{"formula": "surface reaction CoF(ads) → Co(ads) + F(ads) on Co/Si-terminated CoSi₂(110)", "xc": "RPBE//rev-vdW-DF2", "activation energy from the adsorbed reactant [eV]": 0.87}